Simulation summary

At the ωB97M-V//ωB97X-D3(BJ) level, the gas-phase dissociative ionization e⁻ + SbHMe → SbH⁺ + CH3 + 2 e⁻ (remark: not checked against measurements) shows a thermochemical threshold at 0 K of 10.81 eV. At the r2SCAN-D4//ωB97X-D3(BJ) level, the gas-phase electron–TiOF2 collision process yielding the TiF2⁺ fragment ion, a neutral O atom and 2 free electrons (remark: not checked against measurements) shows a thermochemical threshold at 0 K of 14.83 eV. At the B2GP-PLYP-D3(BJ)//ωB97X-D3(BJ) level, the gas-phase dissociative electron attachment e⁻ + cyclohexanone → C6H9O (SMILES O=C1[CH]CCCC1) + H⁻ (remark: not checked against measurements) shows a thermochemical threshold at 0 K of 3.30 eV. According to PBE0-D3(BJ)//ωB97X-D3(BJ), the gas-phase dissociative ionization e⁻ + AlMe2(CH2SiMe3) → AlMe2⁺ + CH2SiMe3 + 2 e⁻ (remark: not checked against measurements) has a thermochemical threshold at 0 K of 9.66 eV. At the PBE0-D3(BJ)//ωB97X-D3(BJ) level, the dissociative attachment of a free electron to SiCl2(OSiH3) (gas phase, products SiCl(OSiH3)⁻ and Cl) (remark: not checked against measurements) shows a thermochemical threshold at 0 K of 2.13 eV. According to PBE0-D3(BJ)//ωB97X-D3(BJ), the gas-phase dissociative electron attachment e⁻ + Te(tBu) → Te⁻ + tBu (remark: not checked against measurements) has a thermochemical threshold at 0 K of 0.03 eV. At the PBE0-D3(BJ)//ωB97X-D3(BJ) level, the gas-phase ion-pair dissociation e⁻ + CoI(CO)2 → Co(CO)2⁺ + I⁻ + e⁻ (remark: not checked against measurements) shows a thermochemical threshold at 0 K of 6.71 eV. According to ωB97M-V//ωB97X-D3(BJ), the gas-phase ion-pair dissociation e⁻ + SiCl3(OSiH3) → SiCl2(OSiH3)⁺ + Cl⁻ + e⁻ (remark: not checked against measurements) has a thermochemical threshold at 0 K of 8.48 eV. According to B2GP-PLYP-D3(BJ)//ωB97X-D3(BJ), the gas-phase dissociative ionization e⁻ + Ni(CNMe) → Ni⁺ + CNMe + 2 e⁻ (CNMe: methyl isocyanide) (remark: not checked against measurements) has a thermochemical threshold at 0 K of 10.26 eV. According to CCSD(T)//ωB97X-D3(BJ), dissociative ionization of gaseous SnCl2(AsH3) into SnCl(AsH3) + Cl⁺ + 2 e⁻ by electron impact (remark: not checked against measurements) has a thermochemical threshold at 0 K of 16.85 eV. At the B2GP-PLYP-D3(BJ)//ωB97X-D3(BJ) level, the gas-phase dissociative ionization e⁻ + MoO2Cl(NEt2) → MoO2(NEt2) + Cl⁺ + 2 e⁻ (remark: not checked against measurements) shows a thermochemical threshold at 0 K of 17.42 eV. According to B2GP-PLYP-D3(BJ)//ωB97X-D3(BJ), the gas-phase dissociative electron attachment e⁻ + PhOMe → Ph⁻ + OCH3 (parent molecule: anisole) (remark: not checked against measurements) has a thermochemical threshold at 0 K of 3.23 eV. According to B2GP-PLYP-D3(BJ)//ωB97X-D3(BJ), the gas-phase ion-pair dissociation e⁻ + SbOF → SbF⁺ + O⁻ + e⁻ (remark: not checked against measurements) has a thermochemical threshold at 0 K of 11.95 eV. According to r2SCAN-D4//ωB97X-D3(BJ), the gas-phase electron–GeFI3 collision process yielding the GeFI2⁺ fragment ion, a neutral I atom and 2 free electrons (remark: not checked against measurements) has a thermochemical threshold at 0 K of 10.48 eV. At the ωB97M-V//ωB97X-D3(BJ) level, the gas-phase electron–PO2Cl collision process yielding the PO2⁺ fragment ion, a neutral Cl atom and 2 free electrons (remark: not checked against measurements) shows a thermochemical threshold at 0 K of 14.30 eV. At the ωB97M-V//ωB97X-D3(BJ) level, the gas-phase dissociative electron attachment e⁻ + InH2(NHMe) → InH2⁻ + NHMe (remark: not checked against measurements) shows a thermochemical threshold at 0 K of 1.60 eV. According to ωB97M-V//ωB97X-D3(BJ), dissociative ionization of gaseous IrO2F2 into IrOF2 + O⁺ + 2 e⁻ by electron impact (remark: not checked against measurements) has a thermochemical threshold at 0 K of 16.68 eV. At the ωB97M-V//ωB97X-D3(BJ) level, the gas-phase electron–CoH2 collision process yielding the CoH⁺ fragment ion, a neutral H atom and 2 free electrons (remark: not checked against measurements) shows a thermochemical threshold at 0 K of 10.42 eV. According to r2SCAN-D4//ωB97X-D3(BJ), the gas-phase DEA channel SnH3(CH=CH2) + e⁻ → SnH3⁻ + C2H3 (remark: not checked against measurements) has a thermochemical threshold at 0 K of 1.09 eV. According to B2GP-PLYP-D3(BJ)//ωB97X-D3(BJ), the gas-phase dissociative electron attachment e⁻ + TeOF2 → TeF2 + O⁻ (remark: not checked against measurements) has a thermochemical threshold at 0 K of 2.97 eV. At the ωB97M-V//ωB97X-D3(BJ) level, dissociative ionization of gaseous SiCl2(SH) into SiCl(SH) + Cl⁺ + 2 e⁻ by electron impact (remark: not checked against measurements) shows a thermochemical threshold at 0 K of 15.69 eV. At the r2SCAN-D4//ωB97X-D3(BJ) level, the gas-phase dissociative electron attachment e⁻ + RuBr4 → RuBr3 + Br⁻ (remark: not checked against measurements) shows a thermochemical threshold at 0 K of -1.09 eV. At the PBE0-D3(BJ)//ωB97X-D3(BJ) level, dissociative ionization of gaseous AlOF2 into AlOF + F⁺ + 2 e⁻ by electron impact (remark: not checked against measurements) shows a thermochemical threshold at 0 K of 22.38 eV. At the ωB97M-V//ωB97X-D3(BJ) level, the gas-phase dissociative ionization e⁻ + Zn(CH2SiMe3)Cl → Zn(CH2SiMe3)⁺ + Cl + 2 e⁻ (remark: not checked against measurements) shows a thermochemical threshold at 0 K of 11.59 eV. According to CCSD(T)//ωB97X-D3(BJ), the gas-phase electron–PO2Cl collision process yielding the POCl⁺ fragment ion, a neutral O atom and 2 free electrons (remark: not checked against measurements) has a thermochemical threshold at 0 K of 15.87 eV. According to ωB97M-V//ωB97X-D3(BJ), the gas-phase ion-pair dissociation e⁻ + RuF(CO)2 → Ru(CO)2⁺ + F⁻ + e⁻ (remark: not checked against measurements) has a thermochemical threshold at 0 K of 8.73 eV. At the B2GP-PLYP-D3(BJ)//ωB97X-D3(BJ) level, the gas-phase ion-pair formation e⁻ + PH2(OMe) → PH2⁻ + OCH3⁺ (rearranged) + e⁻ (remark: not checked against measurements) shows a thermochemical threshold at 0 K of 9.39 eV. At the ωB97M-V//ωB97X-D3(BJ) level, the gas-phase dissociative electron attachment e⁻ + Hf(MeCp)2 → Hf(MeCp) + MeCp⁻ (remark: not checked against measurements; a ground state's spin is unsure) shows a thermochemical threshold at 0 K of 2.85 eV. According to B2GP-PLYP-D3(BJ)//ωB97X-D3(BJ), the gas-phase dissociative electron attachment e⁻ + Hdmpd → CH3C(CH)CH3⁻ + CH3CCH2 (parent molecule: 2,4-dimethyl-1,3-pentadiene) (remark: not checked against measurements) has a thermochemical threshold at 0 K of 4.03 eV. According to CCSD(T)//ωB97X-D3(BJ), the reaction Ta(NH2)3(g) + e⁻ → Ta(NH2)2(g) + NH2⁻(g) (remark: not checked against measurements) has a thermochemical threshold at 0 K of 3.57 eV. According to ωB97M-V//ωB97X-D3(BJ), the gas-phase dissociative ionization e⁻ + YI → Y⁺ + I + 2 e⁻ (remark: not checked against measurements; includes a large, rough spin-orbit shift; a ground state's spin is unsure; spin-contaminated) has a thermochemical threshold at 0 K of 9.72 eV. At the CCSD(T)//ωB97X-D3(BJ) level, the gas-phase electron–CF3CF2CH3 collision process yielding the CH3CF2CF2⁺ fragment ion, a neutral F atom and 2 free electrons (parent molecule: 1,1,1,2,2-pentafluoropropane) shows a thermochemical threshold at 0 K of 13.98 eV.